{"formula": "CsAgS", "sg": "P6₃/mmc, hexagonal", "xc": "PET-OMAD-S (machine-learned potential)", "shear modulus (VRH average) [GPa]": 19.25, "Young's modulus (Voigt–Reuss–Hill average) [GPa]": 48.89, "elastic stiffness coefficient c11 [GPa]": 77.17, "elastic stiffness coefficient c12 [GPa]": 34.57, "elastic stiffness coefficient c13 [GPa]": 15.55, "elastic stiffness coefficient c33 [GPa]": 48.61}
{"formula": "Mg2Hg4Se3S3", "sg": "P1", "xc": "SOGGA", "remark": "doubtful: the gap is so narrow that the bands may be inverted", "harmonic average of the effective mass of holes over crystal directions [m_0]": 0.113}